| crystal | system | method | remark | thermodynamic transition level ε(+2/+1) relative to the valence band maximum of amorphous ZrO2 [eV] |
|---|---|---|---|---|
| V_O near the a-ZrO2/a-Al2O3 interface | 3.2 Å into the amorphous ZrO2 from interface 1, at a site bonded to 3 Zr | r2SCAN meta-GGA | one site in one model; a metastable level in HSE06; the glass itself may hold the carrier; a lower structure may be missing; the same calculation in HSE06 missed its lab check | 3.66 |
| V_O near the a-ZrO2/a-SiO2 interface | 4.1 Å into the amorphous SiO2 from interface 2, at a site bonded to 2 Si | HISS | one site in one model; a metastable level in HSE06; not converged with the cell's size; the same calculation in HSE06 missed its lab check | 3.65 |